At the hybrid DFT (HSE06) level, a regular As-As bond near the interface of Al2O3 on As-terminated In0.5Ga0.5As(001) (1.2 Å into the In0.5Ga0.5As from interface 2, the lower As-terminated (001) face of In0.5Ga0.5As against Al2O3, at a site bonded to 1 Al + 1 As + 1 Ga + 1 In) (remark: one site in one model; one charge is only metastable; a lower state of another sort isn't counted; includes a wider rearrangement of the stack; this method missed its lab check; includes rebonding) shows a vertical level above valence band of In0.5Ga0.5As (charge +1 to 0) of 0.45 eV, a relaxation energy after the vertical transition (charge +1 to 0) of 0.67 eV and a mass-weighted displacement ΔQ between the charge states (+1/0) of 19.4 amu^½ Å.